DFT results

formula & space group & system & theory & remark & valence band maximum below the vacuum level [eV] \\
\hline
ScInS2 & #166 & (11-20) surface plane, film thickness 3.7 Å & TASK & - & 5.92 \\
Bi2Sb2Se3Te3 & - & S substitutional on Se (3-fold site) in a sheet, substitution level 1/6 & PBEsol+D3 & doubtful & 5.49 \\
CdHgS2 & #33 & (100) surface plane, film thickness 14.3 Å & HSE06 hybrid DFT & - & 6.27 \\
YFeF6 & - & Co substituting for Fe in a sheet, 25% Co & HSE12 & - & 11.08 \\